With DFT-PBEsol, we obtain for InSeS in C2/m, No. 12 an energy of formation of -0.46 eV per atom. Calculations on Ba2FeRuO6 in Fm-3m with DFT-PBEsol yield an energy of formation of -1.99 eV per atom. With rev-vdW-DF2, we obtain for TiPt$_{2}$Se$_{3}$S$_{3}$ in R3, No. 146 ((1+1) SL) an energy of formation of -0.65 eV per atom. With DFT-PBEsol, we obtain for CsKTlGaPb2 in Pm (2 + 2 superlattice) an energy of formation of -0.14 eV per atom.